Simulation summary

We ran optPBE-vdW on cubic ZrIrCuIn (space group F$\bar{4}$3m) and found that its min. optical phonon freq. at Γ (imag. as negative) is 86.17 cm⁻¹.

We ran BEEF-vdW on tetragonal MgAg$_{2}$TiSe$_{4}$ (space group I$\bar{4}$) and found that its min. optical phonon freq. at Γ (imag. as negative) is 26.09 cm⁻¹.

We ran PET-OMAD-S (machine-learned potential) on tetragonal KAlSe$_{2}$ (space group I$\bar{4}$2d) and found that its min. optical phonon freq. at Γ (imag. as negative) is 47.42 cm⁻¹.

We ran MACE-MPA-0 (machine-learned potential) on tetragonal Nb$_{2}$MoRu$_{4}$Ag (space group P4/mmm) (remark: doubtful: it relaxed to a cell whose proportions differ from the given one's by over 8%) and found that its min. optical phonon freq. at Γ (imag. as negative) is 85.40 cm⁻¹.

When Rb4CdZnSn2 (space group C2/m) is calculated with r2SCAN, the min. optical phonon freq. at Γ (imag. as negative) is 39.86 cm⁻¹.

When orthorhombic GaBPAs (space group Pmm2) is calculated with PBEsol, the min. optical phonon freq. at Γ (imag. as negative) is 124.8 cm⁻¹.

We ran PBEsol on CoCu11 (space group C2/m) and found that its min. optical phonon freq. at Γ (imag. as negative) is 122.3 cm⁻¹.

We ran rVV10 on trigonal NbW$_{2}$MoS$_{8}$ (space group P3m1) and found that its min. optical phonon freq. at Γ (imag. as negative) is 17.24 cm⁻¹.

When NbCu2Al (space group P4/mmm) is calculated with HSE06, the min. optical phonon freq. at Γ (imag. as negative) is 143.3 cm⁻¹.

We ran r2SCAN on LaTaP2 (space group R-3m) and found that its min. optical phonon freq. at Γ (imag. as negative) is 94.68 cm⁻¹.

When rhombohedral Mo$_{2}$W$_{5}$ (space group R$\bar{3}$m) is calculated with EAM (force field), the min. optical phonon freq. at Γ (imag. as negative) is 139.6 cm⁻¹.

When NaInSnTe4 (space group I-4) is calculated with MACE-MPA-0 (machine-learned potential), the min. optical phonon freq. at Γ (imag. as negative) is 42.16 cm⁻¹.

When monoclinic ordered TiSe$_{0.75}$S$_{0.25}$ (space group C2) is calculated with PBEsol, the min. optical phonon freq. at Γ (imag. as negative) is 149.8 cm⁻¹.

When PbCd2S3 (space group P3m1) is calculated with MACE-MPA-0 (machine-learned potential), the min. optical phonon freq. at Γ (imag. as negative) is 10.09 cm⁻¹.

When MgCoAl4O8 (space group F-43m) is calculated with HSE06, the min. optical phonon freq. at Γ (imag. as negative) is 223.0 cm⁻¹.

When hexagonal NaBeAs (space group P6$_{3}$/mmc) is calculated with r2SCAN, the min. optical phonon freq. at Γ (imag. as negative) is 68.29 cm⁻¹, the mean clamped-ion dielectric constant is 7.073 and the long-wavelength refractive index n$_{∞}$ averaged over polarisation directions is 2.659.